According to r²SCAN+rVV10, for its lowest face, chalcopyrite InGaP2 has a surface energy of 0.93 J m⁻² and a surface IP of 5.49 eV.
At the DFT-r2SCAN level, an intermetallic RhPd3ZnIn3(11-20) slab (R-3m, rhombohedral) (remark: on the RhPdZnIn side of (11−20), nearest to Rh) shows a r²SCAN barrier height E_b for dissociative chemisorption of gaseous H2 of 0.05 eV.
At the DFT-r2SCAN level, Cu2CdZrO4 (copper cadmium zirconium oxide) (P2/c, monoclinic) shows an average volume per atom of 14.2 Å3/atom.
According to r²SCAN+U, PbCu6MnW8O32 (P1, triclinic) has an incompressibility of 116 GPa.
At the r²SCAN+rVV10 level, Ca2SbI (R-3m, rhombohedral) shows an incompressibility of 29 GPa.
At the r²SCAN+rVV10 level, Bi5As11O23 (P1, triclinic) shows an enthalpy of formation of -1.31 eV per atom.
According to r²SCAN+rVV10, Li2CuSbS4 (I-42m, tetragonal) has an average volume per atom of 20.3 Å3/atom.
At the the study of adsorption in BEEF-vdW (on RPBE's structures) level, an intermetallic MgPt4Sn7(111) slab (P-43m, cubic) (slab: large) shows a Bayesian error estimate σ for the adsorption energy of oxygen (BEEF-vdW) of 0.60 eV, a standard deviation σ_BEEF of the binding energy of adsorbed CO of 0.14 eV and a BEEF-vdW ensemble uncertainty in the adsorption energy difference between O and CO of 0.68 eV.
At the DFT-PBEsol level, Y4Te4I (I4/m) (compare: mixture) shows a PBEsol equilibrium volume of 30.27 Å3/atom and a formation energy calculated with the PBEsol functional of -1.395 eV per atom.
According to DFT-r2SCAN, Ga4Al12GeAs15 (R3m, rhombohedral) has an incompressibility of 73 GPa.
According to DFT-HSE06, V3Se3I (P3m1, trigonal) has a calculated bandgap energy of 1.43 eV.
According to DFT-r2SCAN, V2SiO4 (Pmma, orthorhombic) has a density ρ of 4.55 g/cm³ and a cohesive energy (E_coh) of 6.19 eV per atom.